First-principles data

Compound  Space group  Case  Functional  Remark  Spin-spin dipolar zero-field splitting parameter D [MHz]  Magnitude of the transverse zero-field splitting from dipolar spin-spin coupling alone [MHz]
wurtzite aluminum nitride  -  C–Mg complex (C_N–Mg_Al), 0 charge state, spin-1, near-Cs symmetry  r2SCAN on HSE06 geometries  such values missed their lab check; the ground state is unsure; not corrected for spin contamination  16511  201
C  Fd-3m  B on C's site next to Mg on C's site, charge +1, spin 1, about C3v symmetry  HSE06  such values missed their lab check; not corrected for spin contamination  2410  0.00
4H-silicon carbide  -  Mg–P complex (Mg_Si–P_C), 4H, Q = +2, total spin S = 3/2, k-site C and k-site Si, approximate C_3v site symmetry  r2SCAN on HSE06 geometries  such values missed their lab check; not corrected for spin contamination  560  0.00